Simulation summary

Mg3AuAg2 (P4/mmm) / DFT (PBEsol) / lowest Γ-point phonon frequency excluding acoustic modes (imaginary reported as negative) 70.10 1/cm / reflectivity at 589 nm 82.66 % / refractive index at 589 nm 1.335 / absorption index k at 589 nm 5.033 / refractive index at 193 nm 0.753 / absorption index k at 193 nm 1.309
GaAlFe2Cr4 (Pmmn, #59) / hybrid DFT (HSE06) / electronic density of states near the Fermi level (within about 0.4 eV) 0.427 states/eV per atom
zinc-blende AlP (F-43m) / SCAN / hole conductivity effective mass (directional harmonic mean) 0.363 mₑ
C10H6Se2 (P-1, #2) / TM (remark: doubtful: it includes the strain energy of another functional's geometry) / E_form 0.1 eV/atom
Ba2GeTe3 (P-3m1, #164) / DFT (r2SCAN) / bulk elastic modulus 38 GPa
Co3RhNi2 (P3m1) / DFT (r2SCAN) / computed electronic band gap 0.0 eV
BaPbHf2O6 (Pmm2), +6.75% shear strain between [001] and [010] / DFT (PBEsol) / lowest Γ-point phonon frequency excluding acoustic modes (imaginary reported as negative) 43.49 1/cm / relative permittivity ε_r (electronic contribution, averaged over directions) 5.333 / directionally averaged long-wavelength refractive index 2.309
CdCu2GeSeS3 (P1, #1), P1 order with 67% unlike pairs / hybrid DFT (HSE06) / computed electronic band gap 1.6 eV
Co3CuNi4 (Cm) / DFT (r2SCAN) / net spin moment 1.0 μB per atom
Ag2AlGaTe4 (Pc) / hybrid DFT (HSE06) / computed electronic band gap 1.5 eV
ZnFr4P2 (R-3m, #166), on the lattice of Fr4CdP2 / DFT (r2SCAN) / bulk elastic modulus 11 GPa
Zn2Hg2SSe3 (R3m, #160) / hybrid DFT (HSE06) / computed lowest direct band-gap energy E_dir 0.590 eV
MoRh8 (I4/mmm) / MS-PBEl (remark: doubtful: it includes the strain energy of another functional's geometry) / E_form -0.1 eV/atom
Sn2GaAu2 (Cmc21, #36), +2.4% uniaxial strain along [010] / hybrid DFT (HSE06) / electronic density of states near the Fermi level (within about 0.2 eV) 0.217 states/eV per atom / strain energy 3.222 meV/atom / uniaxial tensile stress (negative in compression) 1.790 GPa
Fe6MnGe6 (P6/mmm, #191) / SevenNet-l3i5 (machine-learned potential) / E_form -0.2 eV/atom
MoInF6 (Fm-3m) / DFT (r2SCAN) / E_form -2.7 eV/atom
TaYBa2O6 (P4/mmm, #123) / DFT (r2SCAN) (remark: doubtful) / conduction-band effective mass 0.51 mₑ
AlGa7N8 (Cm, #8) / HSE06@PBE / computed lowest direct band-gap energy E_dir 3.411 eV
CoLaBa2O6 (Fm-3m, #225) / DFT (PBEsol) / cell volume per atom 14 Å³ per atom
Pt3Te2 (R32, #155) / mBEEF (remark: doubtful: it includes the strain energy of another functional's geometry) / E_form -0.4 eV/atom
ZnMgLi2Na2Te4 (Cm, #8), +3.6% uniaxial strain along [010], other dimensions held / hybrid DFT (HSE06) / computed electronic band gap 1.9 eV
CrSi2 (Fddd, #70), +2.25% shear strain between [010] and [100] / DFT (PBEsol) / strain energy 3.187 meV/atom / σ_shear 3.923 GPa
HfSn4S4Se6 (P3m1, #156) / B3PW91 / computed lowest direct band-gap energy E_dir 2.249 eV
NiTa2Se6 (C2/m), at 1 GPa / rVV10 / cell volume per atom 22 Å³ per atom